Computed values

## Ba2LaInSe4 (P2/m)
r2SCAN + SOC results
valence-band spin-splitting energy: 0.00 meV
spin-splitting coefficient α_VB: 0.00 eV Å
SOC-induced conduction-band spin splitting: 0.00 meV
spin-splitting parameter α of the conduction band: 0.00 eV Å

## InGaThBr6 (P-31c)
r2SCAN + SOC results
valence-band spin-splitting energy: 0.00 meV
spin-splitting coefficient α_VB: 0.00 eV Å
SOC-induced conduction-band spin splitting: 0.00 meV
spin-splitting parameter α of the conduction band: 0.00 eV Å

## NH4ScAs2O7 (P21/c)
r2SCAN + SOC results
valence-band spin-splitting energy: 0.00 meV
spin-splitting coefficient α_VB: 0.00 eV Å
SOC-induced conduction-band spin splitting: 0.00 meV
spin-splitting parameter α of the conduction band: 0.00 eV Å

## Li3PaBr2Cl6 (C2/m)
r2SCAN + SOC results
valence-band spin-splitting energy: 0.00 meV
spin-splitting coefficient α_VB: 0.00 eV Å
SOC-induced conduction-band spin splitting: 0.00 meV
spin-splitting parameter α of the conduction band: 0.00 eV Å